Computed values

gaseous MoSCl3⁻, triplet, anion of: trichlorosulfidomolybdenum | PBE0-D3(BJ)//ωB97X-D3(BJ) (remark: the singlet is spin-contaminated, so the true gap is probably about twice this) | S–T gap E_singlet − E_triplet (without ZPVE): 0.32 eV
Cu2O (space group Pn-3m), Hf on Cu's site | r²SCAN with HSE06 band edges (remark: a further charge may be stable) | highest stable defect charge state: 3 e | lower end of the stable charge-state range: 1 e
thermal atomic layer deposition of molybdenum from Mo(N(CH3)2)4 and H2O on the Mo(110) surface, doses: 10 Pa for 2 s then 100 Pa for 10 s, with 5 s purges | a mean-field microkinetic model on RPBE//rev-vdW-DF2 (worse than guessing on published processes) (remark: this model missed its lab check; the model has no sink for the precursor's carbon, so any that stays limits growth; saturation is unsure, as dense layers rebuild the surface; no growth of Mo, with solid Mo2C favoured; that may be false, as this functional puts deposition too far uphill) | net Mo deposition per ALD cycle at 100 °C: 0.00 atoms/nm² | net Mo deposition per ALD cycle at 200 °C: 0.00 atoms/nm² | net Mo deposition per ALD cycle at 300 °C: 0.00 atoms/nm²
W (tungsten) (space group Im-3m), freestanding [111]-oriented nanowire, 1.19 nm in diameter,, periodic cell containing 19 atoms | RPBE on rescaled r²SCAN geometries (remark: not checked against measurements) | energy per atom relative to the bulk crystal at 0 K: 1.128 eV per atom | effective surface energy γ_eff at 0 K (excess energy per nominal area): 3.30 J/m²